Calculated properties

Task: estimate the HSE06-D3(BJ)//r2SCAN+rVV10 result for the reaction SiH2Cl2(g) → SiHCl2* + H* (dissociative adsorption) at two neighbouring rebonded atoms at a step's foot (bare Si and bare Si) on otherwise H-saturated Si(001)(2×1) containing rebonded SB steps (4.73 nm² supercell) (remark: r2SCAN+rVV10 missed its lab check on barriers; a barrierless path may exist).
Answer: transition-state energy relative to the adsorbed state 0.02 eV, transition state energy with respect to the isolated reactants -0.50 eV, energy barrier of the reverse step 2.36 eV and overall activation energy, largest rise from any state to a later one 0.02 eV

Q: What does HSE06-D3(BJ)//r2SCAN+rVV10 give for the ligand transfer F* + AlCl(CH3)2 → Cl* + AlF(CH3)2, which hands Cl to a top Si atom (originally bonded to 3 O and 1 F) on amorphous SiO₂ with 4.1 F/nm² (1.45 nm² supercell) (remark: r2SCAN+rVV10 missed its lab check on barriers; a higher saddle may lie on the way; one patch of a glass that a learned potential made)?
A: The ΔE‡ relative to the adsorbed state is 1.10 eV, the TS energy relative to separated reactants is 0.27 eV and the overall barrier height with desorption, max(Ej − Ei) for state j after state i is 1.15 eV.

Q: What does rev-vdW-DF2//r2SCAN+rVV10 give for the reaction H* + H* → H2(g) (recombinative desorption) at the two atoms of one dimer (Ge-H and Ge-H) on otherwise clean Si(001)-2×1, with its top two layers of Ge (2.36 nm² supercell) (remark: r2SCAN+rVV10 missed its lab check on barriers; a higher saddle may lie on the way; other bonds change too; the surface rearranged as it relaxed)?
A: The activation energy is 1.72 eV and the energy barrier of the reverse surface reaction, from adsorbed products is 0.98 eV.

Task: estimate the HSE06-D3(BJ)//r2SCAN+rVV10 result for the reaction N-H* + SiMe(NMe2)3 → N-SiMe(NMe2)2* + HNMe2 (SiMe(NMe2)3 = tris(dimethylamino)(methyl)silane) on amorphous Si₃N₄, surface groups: 4.3 NH₂/nm² + 4.3 NH/nm² (surface cell area 1.16 nm²) (remark: r2SCAN+rVV10 missed its lab check on barriers; its edge-sharing tetrahedra may be unusually reactive; one patch of a glass that a learned potential made; the slab has a lower form).
Answer: ΔE‡ (from the adsorbed state) 1.56 eV and TS energy relative to separated reactants 0.68 eV